DFT results

diamond cubic silicon, Ge–vacancy pair (Ge(Si)–V(Si)), charge +1, spin 1/2, about Cs symmetry, nucleus: Ge with 3 Si at 2.40 to 2.44 Å, part of the defect, 3.78 Å from the atom with the most spin by DD-PBE0 on HSE06 geometries (remark: sensitive to the k-mesh; the isotropic part lacks core polarization) => ⁷³Ge Fermi contact hyperfine interaction -29.4 MHz, ⁷³Ge anisotropic hf coupling A_aniso (A∥ = A_iso + 2A_aniso) -2.43 MHz
zinc-blende Si0.5Ge0.5 in F-43m, #216, B-vacancy pair (B(Si)–V(Si)), an ordered alloy, charge -1, spin 1, about Cs symmetry, nucleus: Ge with 3 Si at 2.42 Å, with the most spin by DD-PBE0 on HSE06 geometries (remark: the isotropic part lacks core polarization) => ⁷³Ge Fermi contact hyperfine interaction -96.7 MHz, ⁷³Ge anisotropic hf coupling A_aniso (A∥ = A_iso + 2A_aniso) -6.27 MHz
wurtzite GaN in P63mc, Ge on N's site, charge +2, spin 3/2, about C3v symmetry, nucleus: Ge with 4 Ga at 2.39 to 2.41 Å, part of the defect and with the most spin by HSE06 (remark: the isotropic part lacks core polarization) => ⁷³Ge Fermi contact hyperfine interaction 18.4 MHz, ⁷³Ge anisotropic hf coupling A_aniso (A∥ = A_iso + 2A_aniso) -0.14 MHz
diamond-cubic germanium, divacancy (V2) (V(Ge)–V(Ge)), at the measured lattice, charge -1, spin 1/2, about Cs symmetry, nucleus: Ge with 3 Ge at 2.48 to 2.50 Å, with the most spin, mean of 2 alike by HSE06 (remark: this charge is never the stable one; may be spin-contaminated; the isotropic part lacks core polarization) => ⁷³Ge Fermi contact hyperfine interaction -177 MHz, ⁷³Ge anisotropic hf coupling A_aniso (A∥ = A_iso + 2A_aniso) -9.26 MHz
rutile GeO2 in P42/mnm, vacancy of Ge, charge -3, spin 1/2, about C1 symmetry, nucleus: Ge with 6 O at 1.86 to 1.92 Å, 1.92 Å from the atom with the most spin by r²SCAN on HSE06 geometries (remark: the isotropic part lacks core polarization) => ⁷³Ge Fermi contact hyperfine interaction 10.8 MHz, ⁷³Ge anisotropic hf coupling A_aniso (A∥ = A_iso + 2A_aniso) 0.29 MHz
α-alumina, Ge substituting for Al, charge 0, spin 1/2, about C3 symmetry, nucleus: Ge with 6 O at 1.97 to 2.12 Å, part of the defect and with the most spin by HSE06 (remark: this charge is never the stable one; the isotropic part lacks core polarization) => ⁷³Ge Fermi contact hyperfine interaction -1635 MHz, ⁷³Ge anisotropic hf coupling A_aniso (A∥ = A_iso + 2A_aniso) -0.53 MHz